Simulation summary

Formula  System  Functional  new I–Al bond length in the product [Å]
α-AlF3(01-12) with one added AlF3 unit  ligand transfer F* + HI → I* + HF, which hands I to the added Al atom (originally bonded to 5 F), 1.92 nm² cell  r2SCAN+rVV10  2.44